Compound & Space group & System & Method & Remark & Result & experimental value \\
\hline
Pd6CuAs & C2/m & Au substituting for Cu, 1 in 4 & BEEF-vdW & doubtful: it includes the strain energy of another functional's geometry & substitution energy 0.82 eV & - \\
SnAuPd$_{2}$ & P4/mmm & Cd at the Sn position, 1 in 8 & vdW-DF2 & - & density of states within about 0.4 eV of the Fermi level 0.452 states/eV per atom & - \\
EuLiO$_{2}$ (1 0 0) & Pnma & 5.6 Å film & HSE06 & doubtful: it includes the strain energy of another functional's geometry & surface energy 1.09 J/m2 & - \\
BaSrPdGa & R3m & (11-20) surface, 6.7 Å film & N12-SX & - & work function 2.44 eV & - \\
Ag$_{3}$RbSe$_{2}$ (1 0 0) & C2/m & 15.0 Å film & PBEsol & - & work function 3.89 eV & - \\
Y2FeCo3Si4 & P-4m2 & Rh substituting for Co (site 2 of 3), 1 in 12 & r²SCAN & - & substitution energy -0.98 eV & - \\
SbSe$_{2}$ & C2/m & 2D sheet, 1 layer & HSE06+D3 & - & theoretical smallest direct gap 2.314 eV & - \\
Al$_{4}$Pt$_{2}$Co & R$\bar{3}$m & - & PET-OMat-S (machine-learned potential) & - & bulk modulus 151 GPa & - \\
NbSnS3Se & P3m1 & Bi substituting for Sn (next to 6 S), 1 in 6 & rVV10 & - & density of states within about 0.4 eV of the Fermi level 0.471 states/eV per atom & - \\
Sr$_{6}$S$_{5}$Se & C2/m & - & HSE06 & - & volume 28.1 Å³/atom & - \\
Zn$_{4}$Au$_{8}$FeMn$_{3}$ & Pm$\bar{3}$m & - & PBEsol & - & volume 15.3 Å³/atom & - \\
TiHfS$_{2}$Se$_{2}$ & Pm & 2D sheet, 1 layer & LDA & - & electron affinity 5.69 eV & - \\
InNbS$_{2}$ & - & film with its surfaces parallel to the (11$\bar{2}$0) planes, about 8 Å thick, with V for the outermost Nb & HSE06 & - & work function 4.61 eV & - \\
MoSi7C8 & P3m1 & In substituting for Si (site 4 of 7), 14.3% In & rMS-RPBEl & - & density of states within about 0.4 eV of the Fermi level 0.164 states/eV per atom & - \\
Cs$_{2}$SCl$_{4}$Br$_{2}$ & I4/mmm & I at the Br position, 1 in 8 & HSE06 & - & theoretical widest gap near the Fermi level 2.531 eV; theoretical gap between filled and empty levels 2.531 eV & - \\
AlCu$_{4}$ (1 0 0) & I4/m & 8.6 Å film & r²SCAN & - & mean distance to the nearest neighbour 2.481 Å; distance between the film's outermost nuclei 7.677 Å; shortest distance between two atoms 2.412 Å & - \\
InRh$_{4}$Hf$_{3}$ & R$\bar{3}$m & neutral Hf-site vacancy (8-fold site), 32-atom cell & r²SCAN & - & density of states within about 0.4 eV of the Fermi level 0.650 states/eV per atom & - \\
Zn$_{4}$Cd$_{2}$S$_{5}$Se & R3m & In at the Zn position (site 1 of 4), 1 in 16 & r²SCAN & - & lattice constant a 3.961 Å; lattice constant c 59.11 Å; mean distance from the doped site to its 4 nearest neighbours 2.571 Å; change in volume per atom 1.890 % & - \\
B2 iron monosilicide & - & Bi at the Si position, 1 in 16 & r2SCAN-L & doubtful: the average over energy may be far from the value at the Fermi level itself, and can even change the other way & density of states within about 0.4 eV of the Fermi level 0.670 states/eV per atom & - \\
D03-type AlV$_{3}$ (1 1 0) & - & 6.4 Å film & MS-PBEl & - & theoretical band gap 0.00 eV & bulk AlV3 (phase not stated): band gap = 0 eV (a metal, no gap) \\
Cu$_{3}$SbTe$_{4}$ & I$\bar{4}$2m & neutral Cu-on-Sb antisite defect, 40-atom cell, from the pure elements & r2SCAN+SOC & doubtful: it includes the strain energy of another functional's geometry & defect formation energy 0.24 eV & - \\
MnBa$_{2}$As$_{2}$O$_{8}$ & P$\bar{1}$ & neutral O-site vacancy (site 2 of 4), 26-atom cell & DD-r2SCANH & - & theoretical widest gap near the Fermi level 5.190 eV; theoretical gap between filled and empty levels 5.190 eV; net spin moment of the cell 10 μB; largest spin moment on one atom 4.415 μB & - \\
vacancy-ordered double perovskite rubidium hexabromostannate & - & - & r²SCAN & - & lattice constant a 10.76 Å; density 4.104 g/cm³; mean distance to the nearest neighbour 2.885 Å; mean distance from Br to its nearest neighbour 2.622 Å & a = 10.6 Å (J1_1 (K2PtCl6 type), diffraction) \\
SnAg$_{4}$La & F$\bar{4}$3m & - & HSE06 & - & density of states within about 0.4 eV of the Fermi level 0.444 states/eV per atom & - \\
GaNiRuV & I$\bar{4}$m2 & - & mBEEF & doubtful: it includes the strain energy of another functional's geometry & energy of formation -0.45 eV/atom & - \\
silver tetraiodomercurate (1 0 1) & I$\bar{4}$2m & 11.3 Å film & PET-MAD-S 1.6 (machine-learned potential) & - & surface energy 0.11 J/m2 & - \\
Co$_{2}$La & Fd$\bar{3}$m & Rh at the Co position, 25% Rh & PBEsol & doubtful & density of states within about 0.4 eV of the Fermi level 1.125 states/eV per atom; spin polarisation near the Fermi level -41.05 %; net spin moment of the cell 1.804 μB & - \\
Y$_{2}$MgS$_{3}$ & - & film with its surfaces parallel to the (100) planes, about 8 Å thick ({110} on the underlying cubic axes) & r²SCAN & - & density of states within about 0.2 eV of the Fermi level 0.355 states/eV per atom & - \\
MoPt2Ag & P4/mmm & - & PET-MAD-S 1.6 (machine-learned potential) & - & elastic constant C44 86.59 GPa; Poisson's ratio (Hill average) 0.289; longitudinal speed of sound in a polycrystal 4.109 km/s; transverse speed of sound in a polycrystal 2.239 km/s; elastic Debye temperature 297.1 K & - \\
Ba2Mg3Ag & R-3m & - & r²SCAN & - & lattice constant a 6.365 Å; lattice constant c 16.26 Å & - \\
titanium dioxide-II & - & Y at the Ti position, 1 in 8 & PBEsol & - & net spin moment of the cell 0.945 μB; largest spin moment on one atom 0.122 μB & - \\
BiCdSb & P3m1 & - & MS-PBEl & doubtful & mean Fermi velocity 8.165 10⁵ m/s & - \\